[r2SCAN+SOC] NbN in P63mc: theoretical band gap Eg = 0.0 eV; vs measured: NbN (δ, cubic, Fm-3m): band gap = 0 eV (a metal, no gap)
[DFT (r2SCAN)] orthorhombic BiTaO4 in Cmmm: E_form = -2.2 eV/atom
[HSEsol] rhombohedral ScCrO3 in R3c, ferromagnetic order: theoretical band gap Eg = 4.0 eV
[RPBE] orthorhombic MnFeNi2 in Pmmm, uniaxial strain ε = -3.6% along [001]: magnetization M = 1.8 μB/atom